Calculations on Fe3RhAs4 in Pm with DFT (r2SCAN) yield a bulk modulus of 93 GPa.
With DFT (r2SCAN), we obtain for Ba₂Au₂In in C2/c, no. 15 a bulk modulus of 40 GPa.
Calculations on C₁₂H₂₂CoN₄O₆ in P1̄, no. 2 with r2SCAN+rVV10 yield a bulk modulus of 18 GPa.
Calculations on PbFe₃(P₂O₇)₂ in P2₁/c, no. 14 with r2SCAN+U yield a bulk modulus of 97 GPa.
With DFT (r2SCAN), we obtain for Y₃ScMg₄ in P4/mmm, no. 123 a bulk modulus of 46 GPa.
Calculations on Ca₅Bi₃F in I4/mcm, no. 140 with r2SCAN+rVV10 yield a bulk modulus of 41 GPa.
Experiment gives ZnAs2 (P21/c) a bulk modulus of 56 GPa. Calculations on monoclinic ZnAs₂ with DFT (r2SCAN) yield a bulk modulus of 60 GPa.
Calculations on Pt₂AgIn₂ in P4/mbm, no. 127 with DFT (r2SCAN) yield a bulk modulus of 136 GPa.
Calculations on Cu₆ZnGe in P6̄m2, no. 187 with DFT (r2SCAN) yield a bulk modulus of 148 GPa.
Calculations on SrMg2WN4 in Pmn21 with DFT (r2SCAN) yield a bulk modulus of 106 GPa.
Calculations on As₂S₃O₁₂ in P2₁/c, no. 14 with r2SCAN+rVV10 yield a bulk modulus of 24 GPa.
Calculations on Zr₄GeC₂Sb in P6̄m2, no. 187 with DFT (r2SCAN) yield a bulk modulus of 147 GPa.
With DFT (r2SCAN), we obtain for MnAu₅Al in P4/mmm, no. 123 a bulk modulus of 129 GPa.
With DFT (r2SCAN), we obtain for Sr2AlSi3 in Imm2 a bulk modulus of 55 GPa.
As measured, PbO (Pbcm) has a bulk modulus of 22.7 GPa (massicot, single crystal, isothermal, single-crystal XRD compression). With r2SCAN+rVV10, we obtain for β-PbO in Pbcm a bulk modulus of 30 GPa.
With r2SCAN+U, we obtain for LTO Nd₂NiO₄ a bulk modulus of 154 GPa.